{"formula": "lutetium sulfide (LuS)", "sg": "F-43m, cubic", "xc": "revPBE", "remark": "doubtful: it includes the strain energy of another functional's geometry", "relative energy (rocksalt phase = 0) [meV/atom]": 295.3}